Computed values

Within DFT-r2SCAN, the (021) face of HfAsN (space group Cmcm) is found to have a surface energy of 0.83 J/m2.

Within the study of doping limits (r2SCAN, against HSE06's band edges), Sc₆Au₇LuO₁₄ (space group P6₃/m) is found to have a p-type doping limit above the valence-band top of -1.25 eV and a n-type doping limit below the conduction-band bottom of 2.04 eV.